{"compound": "tetragonal Hf4Ni3P8", "space_group": "P-4m2, No. 115", "method": "DFT (PBEsol)", "formation enthalpy [eV/atom]": -1.0}